Computed values

Formula & Method & d_TS(ad–Mo), shortest, lowest-barrier hop [Å] & Height above the topmost atom of the clean surface at the saddle point of the lowest-barrier hop [Å] & net atomic charge from Bader analysis at the saddle of the easiest hop [e] & abs(m_s) of the adatom from Hirshfeld partitioning, saddle point of the lowest-barrier hop [Bohr magnetons] \\
\hline
iridium adatom on molybdenum (100) & DFT (PBEsol) & 2.35 & 1.94 & -0.74 & 0.00 \\